Simulation summary

Pu-Cu-Hg compound PuCuHg in P63/mmc, hexagonal by DFT (r2SCAN) => magnetization M 0.00 μB/atom
SrZnNiO3 (strontium zinc nickel oxide) in C2/m, monoclinic by r2SCAN+U (remark: the magnetic order is undecided) => magnetization M 0.33 μB/atom
AlGe (aluminum germanide) in P2/c, monoclinic by DFT (r2SCAN) => magnetization M 0.00 μB/atom
ScSb3Te6 in C2/m, monoclinic by r2SCAN+rVV10 => magnetization M 0.00 μB/atom